First-principles data

[PBE0-D3(BJ)//ωB97X-D3(BJ)] gaseous NiF(acac)⁺, doublet, cation of: (acetylacetonato)fluoronickel (remark: a ground state's spin is unsure): E_elec(S = 3/2) − E_elec(S = 1/2) = 0.00 eV
[ωB97M-V//ωB97X-D3(BJ)] gaseous RhBr(CO)⁺, doublet, cation of: bromo(carbonyl)rhodium: E_elec(S = 3/2) − E_elec(S = 1/2) = 0.29 eV
[PBE0-D3(BJ)//ωB97X-D3(BJ)] gaseous NiI(NH2)⁺, doublet, rearranged, cation of: amidoiodonickel (remark: a ground state's spin is unsure): E_elec(S = 3/2) − E_elec(S = 1/2) = 0.03 eV
[r2SCAN-D4//ωB97X-D3(BJ)] gaseous ZrCp(NH2)⁻, doublet, anion of: amido(cyclopentadienyl)zirconium (remark: a ground state's spin is unsure): E_elec(S = 3/2) − E_elec(S = 1/2) = -0.05 eV
[B2GP-PLYP-D3(BJ)//ωB97X-D3(BJ)] gaseous IrCl3⁺, doublet, cation of: iridium trichloride (remark: a ground state's spin is unsure): E_elec(S = 3/2) − E_elec(S = 1/2) = 0.11 eV
[ωB97M-V//ωB97X-D3(BJ)] gaseous OsH4⁺, doublet, cation of: osmium tetrahydride: E_elec(S = 3/2) − E_elec(S = 1/2) = 0.22 eV
[r2SCAN-D4//ωB97X-D3(BJ)] gaseous RuCpEt⁻, doublet, anion of: (cyclopentadienyl)(ethyl)ruthenium: E_elec(S = 3/2) − E_elec(S = 1/2) = 0.63 eV
[PBE0-D3(BJ)//ωB97X-D3(BJ)] gaseous MoBr2(CO)2⁺, doublet, cation of: dibromodicarbonylmolybdenum: E_elec(S = 3/2) − E_elec(S = 1/2) = 0.43 eV